Calculated properties

## K2LiGaAs2 [No. 64]
r²SCAN results
bulk over shear modulus: 1.43
longitudinal sound speed: 4.00 km/s
transverse sound speed: 2.40 km/s
mean sound speed: 2.66 km/s
Debye temperature: 272 K
minimum lattice thermal conductivity: 0.58 W/(m K)